Computed values

Ni2Bi2O5 (space group P21212) was studied in r2SCAN+U+rVV10, where its ΔE_f equals -1.2 eV/atom.
V3TiS4 (space group P-3m1) was studied in r2SCAN, where its bulk elastic modulus equals 97 GPa.